We ran RPBE on rescaled r2SCAN geometries on a free-standing 1.18 nm diameter [2-1-10] nanowire of TaSi2 [P6222] (36 atoms per repeat, as Ta12Si24, 300 K, current along the wire) (remark: not checked against measurements; partly reconstructed from the ideal cut) and found that its ballistic Landauer conductance at μ − EF = -0.2 eV is 3.47 G₀, its ballistic Landauer conductance at μ − EF = -0.1 eV is 3.48 G₀, its ballistic Landauer conductance at μ − EF = +0.1 eV is 2.21 G₀ and its ballistic Landauer conductance at μ − EF = +0.2 eV is 2.22 G₀. When an unsupported nanowire of diameter 1.46 nm with its axis along [110], made of PtAl2 [Fm-3m] (wire stoichiometry Al27Pt14, 41 atoms in the 1D unit cell, temperature 300 K, axial current flow) is calculated with PBEsol + non-self-consistent spin-orbit coupling on rescaled r2SCAN geometries (remark: not checked against measurements), the G_ball is 9.01 G₀, the area-specific ballistic conductance G_bal/A is 0.416 ×10¹⁵ S/m², the per-area ballistic conductance ratio (G/A)/(G/A)_bulk is 0.485 and the σ/σ_bulk in the constant relaxation time approximation with τ = τ_bulk is 0.276.